Computed values

Task: estimate the DFT-PBE result for MnCrGe2 (space group Fm-3m).
Answer: formation energy from the elements 0.12 eV atom⁻¹

Task: estimate the vdW-DF-cx result for VZrSiGe (space group Pmm2) ((001) plane strained biaxially by +2.4%).
Answer: DOS within ~0.2 eV of E_F 0.862 states/eV per atom, strain energy E_s 13.53 meV/atom and half-trace of the in-plane stress tensor (compression negative) 5.208 GPa

Task: estimate the PET-OMat-S (machine-learned potential) result for ordered In0.6Al0.4As (space group R3m).
Answer: atomic volume 27.1 A^3/atom

Task: estimate the PET-OMat-S (machine-learned potential) result for Al4AgNi2Ru (space group R-3m).
Answer: formation energy from the elements -0.48 eV atom⁻¹

Task: estimate the DFT (LDA) result for Mg3Cu3Sb4 (space group P-43m).
Answer: DOS within ~0.2 eV of E_F 0.420 states/eV per atom

Q: What does DFT (LDA) give for GaAlSc4N6 (space group P4/nmm) ((100) plane strained biaxially by -1.5%) (remark: doubtful: the gap is so narrow that the bands may be crossed or inverted)?
A: The theoretical min. direct gap is 0.041 eV.

Q: What does DFT-r2SCAN give for Sc2LuLaO6 (space group P-3m1) ((0001) plane strained biaxially by +0.5%)?
A: The lattice parameter a is 3.658 Å, the unit-cell edge length c is 12.26 Å, the ρ is 5.842 g/cm³, the mean nearest-neighbour distance is 2.114 Å, the distance from scandium to the closest atom in its first coordination shell is 2.024 Å and the d_max from Sc to its first coordination shell is 2.112 Å.

Q: What does DFT (LDA) give for GaInO3 (space group Cm) (remark: doubtful)?
A: The hole eff. mass (directional harmonic avg.) is 4.074 m_0.

Q: What does DFT-PBEsol give for FeCoNi (space group Imm2) (-2% uniaxial strain along [100])?
A: The lattice parameter a is 2.393 Å, the b is 3.560 Å, the unit-cell edge length c is 7.442 Å, the ρ is 9.086 g/cm³, the mean nearest-neighbour distance is 2.393 Å and the distance from cobalt to the closest atom in its first coordination shell is 2.393 Å.

Q: What does MACE-MPA-0+D3(BJ) (machine-learned potential) give for MgZnSc4O8 (space group F-43m) (remark: without LO-TO splitting)?
A: The ω_max(Γ) is 604 cm⁻¹.

Q: What does r2SCAN+D3(BJ) give for CeOSe (space group F-43m)?
A: The formation energy from the elements is -2.05 eV atom⁻¹.

Q: What does SevenNet-0 (machine-learned potential) give for ZnCaO2 (space group P-4m2) (remark: doubtful: the cell is unstable against strain in DFT)?
A: The c11 is 154.3 GPa, the c12 is 161.4 GPa, the c13 is 69.87 GPa, the c33 is 41.24 GPa and the c44 is 21.89 GPa.

In the lab, unstrained KNiF3 (cubic perovskite, Pm-3m) shows a band gap of 6.2 eV (approximate value).
Task: estimate the DFT-HSE06 result for perovskite potassium trifluoronickelate (biaxially strained by +3% in the (001) plane, cell otherwise fixed).
Answer: theoretical band gap E_g 6.09 eV

Task: estimate the PET-MAD-S 1.6 (machine-learned potential) result for ordered Ir2In0.5Al0.5B2 (space group C2/m) (remark: doubtful: it relaxed to a cell whose proportions differ from the given one's by over 8%).
Answer: compression modulus 187 GPa

Task: estimate the DFT-PBEsol result for ordered Hf0.5Zr0.5N (space group Pmmn).
Answer: DOS within ~0.4 eV of E_F 0.254 states/eV per atom and total energy with respect to the P-6m2-ordered phase -0.227 meV/atom

Q: What does DFT-PBEsol give for TaSbSe5 (space group I4mm)?
A: The DOS within ~0.2 eV of E_F is 0.434 states/eV per atom.

Task: estimate the DFT-r2SCAN result for ordered ZnS0.25Se0.5Te0.25 (space group P3m1) ((0001) plane strained biaxially by +2.4%).
Answer: m_e* 0.15 m_0

Task: estimate the DFT-HSE06 result for ordered Ge0.875Si0.125 (space group P3m1) ((0001) plane strained biaxially by +2%) (remark: doubtful: the step to a band edge, which was taken from another method's bands, may not hold here).
Answer: theoretical band gap E_g 0.00 eV

Q: What does PET-OMat-S (machine-learned potential) give for Ni3Co2Fe5 (space group P2/m)?
A: The lowest zone-center optical phonon frequency (negative if imaginary) is 104.4 cm⁻¹.

Task: estimate the r2SCAN+D3(BJ) result for ordered WS0.75SeTe0.25 (space group P3m1) (at 1 GPa).
Answer: ΔV/V -2.056 %

Task: estimate the SCAN result for SrGa2 (space group P6/mmm) (-4.5% uniaxial strain along [1-100]).
Answer: atomic volume 24.9 A^3/atom

Q: What does SevenNet-l3i5 (machine-learned potential) give for InSc2Y2N5 (space group I4/mmm)?
A: The atomic volume is 13.3 A^3/atom.

Task: estimate the DFT (LDA) result for TaSi (space group P63/mmc) (at 3 GPa) (remark: without LO-TO splitting).
Answer: ω_max(Γ) 482 cm⁻¹

Q: What does DFT-r2SCAN give for Fe2CoMn (space group R3m)?
A: The net magnetization is 2.51 μB/atom.